DFT results

Task: estimate the r2SCAN meta-GGA result for Lu2RhIr [Fm-3m].
Answer: DOS(E_F) 0.30 per eV per atom

Q: What does r2SCAN meta-GGA give for Pt2AgZn6 [C2/m]?
A: The plasma energy is 6.72 eV, the root mean square (RMS) electron velocity on the Fermi surface is 9.17 ×10⁵ m/s, the ρλ is 10.7 ×10⁻¹⁶ Ω m², the ħω_p,min is 6.23 eV, the largest principal value of ω_p is 7.52 eV and the resistivity–mean free path product along the best axis is 8.97 ×10⁻¹⁶ Ω m².

Task: estimate the r2SCAN meta-GGA result for BaRuAgP [P4/nmm].
Answer: average net Bader charge per Ba atom 1.25 e, average net Bader charge per Ru atom -0.14 e, average net Bader charge per Ag atom -0.43 e and average net Bader charge per P atom -0.68 e

Task: estimate the r2SCAN+rVV10 result for Ce2TeS2 [P-3m1].
Answer: m_h (∥ ab) 3.4 m_0 and hole effective mass along c 37 m_0

Q: What does r2SCAN+rVV10 shifted to the HSE06 gap give for C11H13N5O4S [P-1]?
A: The long-wavelength limit of the optical refractive index n_∞ is 1.76, the high-frequency dielectric constant ε_∞ is 3.11, the index of refraction at 589 nm is 1.81, the long-wavelength birefringence is 0.326, the Δn(589 nm) is 0.383 and the V_d is 20.

Task: estimate the r2SCAN+rVV10 result for IrV2S6 [P-1].
Answer: conduction-band effective mass 6.50 m_0

Task: estimate the r2SCAN meta-GGA result for BaNb3O7N [Cm].
Answer: E_above_hull 101 meV per atom, cohesive energy of the solid 6.57 eV per atom and crystal density 4.99 g/cm^3

Task: estimate the r2SCAN meta-GGA result for TaV5Rh2 [P-4m2].
Answer: E_form -0.3 eV per atom

Q: What does r2SCAN meta-GGA give for CuMnS2 [Cm]?
A: The atomic volume is 19 Å3/atom.

Q: What does r2SCAN meta-GGA give for Zr2WB6 [P6/mmm]?
A: The ε_2 at 3 eV excluding the intraband (Drude) term is 13 and the ε_2 at 5 eV excluding the intraband (Drude) term is 10.

Task: estimate the r2SCAN meta-GGA result for La2IrZnIn [P2_1/m].
Answer: electron occupation of the 5d subshell per lanthanum atom 2.2, normalized first moment of the occupied La 5d projected density of states about E_F -2.21 eV, electron occupation of the 4f subshell per lanthanum atom 0.2, normalized first moment of the occupied La 4f projected density of states about E_F -1.71 eV, electron occupation of the 5d subshell per iridium atom 8.0 and normalized first moment of the occupied Ir 5d projected density of states about E_F -2.49 eV

Q: What does r2SCAN meta-GGA give for Re2Al [I4/mmm]?
A: The E_form is -0.3 eV per atom.

Q: What does r2SCAN meta-GGA give for La2YRu [Pnma]?
A: The worst-axis resistivity scaling figure of merit ρ_0 × λ is 33.2 ×10⁻¹⁶ Ω m².

Q: What does r2SCAN meta-GGA give for TiTaW2 [F-43m]?
A: The atomic volume is 16 Å3/atom.

Q: What does r2SCAN meta-GGA give for AuNbS2 [P-6m2]?
A: The shortest Au–S distance is 2.32 Å and the shortest Nb–S distance is 2.47 Å.

Q: What does r2SCAN meta-GGA give for Ca8Mg2Pt [C2/m]?
A: The worst-axis resistivity scaling figure of merit ρ_0 × λ is 22.8 ×10⁻¹⁶ Ω m².

Task: estimate the r2SCAN meta-GGA result for CuZn [Pnma].
Answer: V_zz(Cu) -0.93 ×10²¹ V/m², electric field gradient asymmetry η at the copper nucleus 0.67, modulus of the copper nuclear quadrupole coupling e²Qq/h 4.97 MHz, highest Cu NQR frequency 2.66 MHz, V_zz(Zn) 0.67 ×10²¹ V/m² and electric field gradient asymmetry η at the zinc nucleus 0.22

Q: What does r2SCAN+rVV10 give for CaBi2Se4 [Cmcm]?
A: The shortest Bi–Se distance is 2.84 Å and the shortest Ca–Se distance is 2.89 Å.

Q: What does r2SCAN+rVV10 give for PaTl2Po3 [C2/m]?
A: The atomic volume is 38 Å3/atom.

Q: What does r2SCAN meta-GGA give for LaHfIr2Al [I-4m2]?
A: The avg. Im ε_inter for λ from 800 to 2500 nm is 35.

Task: estimate the r2SCAN + spin-orbit coupling result for C4H20MnN2O10S2 [P-1].
Answer: magnetocrystalline anisotropy constant 0.0080 MJ/m³ and MAE 0.016 meV per magnetic atom

Task: estimate the r2SCAN meta-GGA result for CaLaAu2 [Amm2].
Answer: Au–Au nearest-neighbor distance 3.03 Å, shortest Ca–Au distance 3.09 Å and shortest La–Au distance 3.11 Å

Q: What does r2SCAN meta-GGA give for Cs3RuF6 [C2/m]?
A: The ⟨μ_spin(Ru)⟩ including induced moments is 1 μB.

Q: What does r2SCAN+rVV10 give for C12H8Cl2FeO4S8 [P-1]?
A: The elastic tensor component C11 is 25.6 GPa, the elastic tensor component C12 is 10.3 GPa, the elastic tensor component C13 is 15.9 GPa, the elastic tensor component C22 is 29.1 GPa, the elastic tensor component C23 is 12.8 GPa and the elastic tensor component C33 is 23.7 GPa.

Q: What does r2SCAN meta-GGA give for Co3ZnIn2 [P4/mmm]?
A: The atomic volume is 14 Å3/atom.

Q: What does r2SCAN meta-GGA give for LaNiRh2B [P4/mmm]?
A: The shortest Ni–B distance is 2.04 Å, the shortest Rh–B distance is 2.13 Å and the shortest La–Rh distance is 2.95 Å.

Task: estimate the r2SCAN meta-GGA result for MgSnTeO6 [P-31c].
Answer: calculated E_g^dir 2.10 eV and calculated band gap including spin-orbit coupling 2.05 eV

Q: What does HSE06 hybrid DFT give for Na2PdF5 [C2/m]?
A: The calculated band gap is 3.0 eV.

Task: estimate the r2SCAN meta-GGA result for KZnScS3 [Cmcm].
Answer: centroid of the occupied S 3p PDOS (E_VBM = 0) -1.99 eV

Task: estimate the r2SCAN shifted to the HSE06 gap result for KPO2NH [R-3].
Answer: lowest photon energy with direct absorption coefficient α_dir ≥ 1 μm⁻¹ 8.07 eV, calculated absorption onset energy minus bandgap 0.94 eV, lowest photon energy with direct absorption coefficient α_dir ≥ 10 μm⁻¹ 8.70 eV, direct optical absorption coefficient α at λ = 589 nm 0.00 per μm and ideal solar cell efficiency for a 0.5 μm thick absorber with direct absorption only 0.0 %

Q: What does r2SCAN meta-GGA give for orthorhombic Ca2Sn?
A: The E_above_hull is 0.0 meV per atom, the cohesive energy of the solid is 3.24 eV per atom, the crystal density is 3.45 g/cm^3 and the formation energy with SOC is -0.767 eV per atom.
Measurements on it find a density of 3.47 g/cm³ (single crystal, 273 K).

Q: What does r2SCAN meta-GGA give for La2YCu2Ga2 [R-3m]?
A: The electron occupation of the 3d subshell per copper atom is 9.7, the normalized first moment of the occupied Cu 3d projected density of states about E_F is -3.11 eV, the electron occupation of the 4s subshell per gallium atom is 1.2, the normalized first moment of the occupied Ga 4s projected density of states about E_F is -6.38 eV, the electron occupation of the 4p subshell per gallium atom is 2.5 and the normalized first moment of the occupied Ga 4p projected density of states about E_F is -1.96 eV.